Calculated properties

According to r2SCAN+U, rhombohedral BiAlO₃ has a V/N of 11 A^3/atom.